HSE06 + a hydrogenic model with r2SCAN's band mass gives an Al interstitial in 3R-MoS2 (space group R3m) (remark: a lower state may be missing; this method missed its lab check) a donor level (+/0) above E_v of 1.26 eV and a donor level (+/0) below E_c of 0.08 eV.

B2GP-PLYP-D3(BJ)//ωB97X-D3(BJ) gives the reaction SiH(NCO)(g) + e⁻ → Si(NCO)⁺(g) + H(g) + 2e⁻ (remark: not checked against measurements) a 0 K thermochemical threshold energy of 9.88 eV.